formula, space group, system, method, result
CrB-type AlHf, -, temperature: 300, Boltzmann equation in r2SCAN, average relative linewidth ⟨Γ/ω⟩ at room temperature from the r2SCAN phonon Boltzmann equation 0.80 %; wave-like tunneling fraction of the lattice thermal conductivity at room temperature from the Boltzmann transport equation with r2SCAN 0.00 %
AuSr2Sb, Fm-3m, temperature: 300, Boltzmann equation in r2SCAN+rVV10, average relative linewidth ⟨Γ/ω⟩ at room temperature from the r2SCAN phonon Boltzmann equation 8.74 %